HF adsorbed on Mo(110) by rev-vdW-DF2 (remark: this method missed its lab check) -> E_ad (negative = bound) -0.32 eV
CH3 adsorbed on bare RuAl(110), coverage 1.00 per nm², intact by rev-vdW-DF2 (remark: the same calculation in r2SCAN+rVV10 missed its lab check) -> energy of adsorption, negative when adsorption is favorable -2.20 eV
iPrOH adsorbed on amorphous SiO2 with 4.1 OH per nm², coverage 0.69 per nm², intact by r²SCAN+rVV10 (remark: this method missed its lab check; one small patch, and a learned potential made the glass; the surface is metastable, as it has a lower form) -> energy of adsorption, negative when adsorption is favorable -1.09 eV
ZnEt2 adsorbed on Ge(100)-(2×1), with one OH and one H on each dimer, and every OH on the same side of the row, coverage 0.78 per nm², intact by r²SCAN+rVV10 (remark: not checked against measurements; at best metastable, as a reacted form is lower in r2SCAN+rVV10) -> energy of adsorption, negative when adsorption is favorable -0.83 eV
HCl adsorbed on Rh(111) precovered with 6.0 I per nm², 1.01 nm² cell by r²SCAN+rVV10//rev-vdW-DF2 (remark: the same calculation in rev-vdW-DF2 missed its lab check on clean surfaces; the slab's lower magnetic state isn't used) -> E_ad (negative = bound) -0.45 eV
SiMe4 adsorbed on bare W(110), coverage 0.88 per nm², intact by vdW-DF2 (remark: the same calculation in r2SCAN+rVV10 missed its lab check) -> energy of adsorption, negative when adsorption is favorable -0.35 eV
AlCl₃/Si(100)-(2×1) with OH and H on opposite ends of each dimer and every OH on the same side of the row, coverage 0.85 per nm², intact by RPBE-D3//r²SCAN+rVV10 (remark: not checked against measurements; counts from the monomer, though the vapour can be largely dimers) -> energy of adsorption, negative when adsorption is favorable -1.67 eV
CH3I adsorbed on hydroxylated α-Al2O3(0001), with 15.3 bridging OH per nm², coverage 0.73 per nm², intact by r²SCAN+rVV10 (remark: not checked against measurements) -> energy of adsorption, negative when adsorption is favorable -0.45 eV
acetylacetone (enol) adsorbed on TiN(111), with a full layer of O in the places of the next N, coverage 1.08 per nm², intact by rev-vdW-DF2 (remark: not checked against measurements; an idealized termination; at best metastable, as a reacted form is lower in r2SCAN+rVV10; a bond of the surface opens) -> energy of adsorption, negative when adsorption is favorable -0.91 eV
AlBr₃ on the Al-terminated (110) surface of Al₃Ti by r²SCAN+rVV10//rev-vdW-DF2 (remark: the same calculation in rev-vdW-DF2 missed its lab check) -> E_ad (negative = bound) -2.27 eV, E_form (ref. Al(s), HBr(g), H₂(g)) -5.39 eV
SiMe3Cl adsorbed on fluorinated anatase TiO2(101), with 5.2 terminal F and 5.2 bridging F per nm², coverage 0.86 per nm², intact by HSE06-D3//r²SCAN+rVV10 (remark: not checked against measurements) -> energy of adsorption, negative when adsorption is favorable -0.48 eV
HCN adsorbed on the Ru(0001) surface precovered with 9.8 × 10^14 CH/cm², 1.02 nm² cell by RPBE//rev-vdW-DF2 (remark: the same calculation in rev-vdW-DF2 missed its lab check on clean surfaces) -> E_ad (negative = bound) -0.53 eV, coverage-induced change in adsorption energy from the clean surface (positive if weaker) 0.68 eV
Zr(NMe2)4 adsorbed on bare Co(0001), coverage 0.68 per nm², intact by r²SCAN+rVV10 (remark: this method missed its lab check) -> energy of adsorption, negative when adsorption is favorable -2.82 eV
atomic F adsorbed on N-terminated ε-TaN(10-11) by r²SCAN+rVV10//rev-vdW-DF2 (remark: the same calculation in rev-vdW-DF2 missed its lab check) -> E_ad (negative = bound) -6.23 eV, formation energy relative to HF(g) and H₂(g) -2.55 eV
NH3 adsorbed on hydroxylated tetragonal SrTiO3(001), SrO-ended, with 3.3 OH that bridge two Sr and 3.3 lattice OH per nm², coverage 0.83 per nm², intact by r²SCAN+rVV10 (remark: not checked against measurements; the real surface's reconstruction is left out; the surface is metastable, as it has a lower form) -> energy of adsorption, negative when adsorption is favorable -0.67 eV
AlMe2(OiPr) adsorbed on AlN(0001), with NH2 on three in four of the top Al atoms and NH3 on the rest, coverage 1.00 per nm², intact by ωB97M-V//r²SCAN+rVV10 (remark: not checked against measurements; the slab has an unscreened polarization field; counts from the monomer, though the vapour can be largely dimers) -> energy of adsorption, negative when adsorption is favorable -1.53 eV